DFT results

r2SCAN + SOC run on RuAl6 (Cmcm), r2SCAN structure, axes b < a < c finished: Sharvin conductance per unit area through the (001) plane = 0.316 ×10¹⁵ S/m², Sharvin conductance per unit area through the (100) plane = 0.161 ×10¹⁵ S/m², Sharvin conductance per unit area through the (010) plane = 0.374 ×10¹⁵ S/m², Sharvin conductance per unit area through the (110) plane = 0.305 ×10¹⁵ S/m², Sharvin conductance per unit area through the (101) plane = 0.250 ×10¹⁵ S/m², Sharvin conductance per unit area through the (011) plane = 0.368 ×10¹⁵ S/m²
scalar-relativistic r2SCAN run on free pair of neutral sulfur and tungsten atoms, lowest electronic state identified finished: E_HOMO at R = 1.2 Å = -4.00 eV, E_HOMO at R = 1.3 Å = -4.89 eV, E_HOMO at R = 1.4 Å = -4.86 eV, E_HOMO at R = 1.5 Å = -4.72 eV, E_HOMO at R = 1.6 Å = -4.72 eV, E_HOMO at R = 1.8 Å = -4.95 eV